DFT (LDA) gives CsNpCuS3 (cesium neptunium copper sulfide) (space group Cmcm, #63) a magnetic moment per atom of 0.50 μ_B/atom.
DFT-PBEsol predicts that the Pd-Au-Li compound Pd6AuLi (space group P4/mmm, #123) has an elastic constant C33 of 203.9 GPa, an elastic constant C44 of 77.07 GPa, an isotropic Poisson ratio (VRH) of 0.357, a longitudinal acoustic velocity (polycrystalline average) of 4.453 km s⁻¹, a polycrystalline shear wave velocity of 2.097 km s⁻¹ and an elastic Debye temperature θ_D of 288.0 K.
DFT (r2SCAN) gives In4GaP4As (space group I-4m2) an elastic constant C13 of 53.13 GPa, an elastic constant C33 of 102.9 GPa, an elastic constant C44 of 47.24 GPa, an isotropic Poisson ratio (VRH) of 0.276, a Vickers hardness H_V from an empirical formula of 5.505 GPa and a longitudinal acoustic velocity (polycrystalline average) of 4.944 km s⁻¹.
DFT-PBEsol predicts that TaNbAs2 (space group Imm2) (-2.4% biaxial strain in the (001) plane) has a lowest zone-center optical phonon frequency (negative if imaginary) of 135.8 1/cm.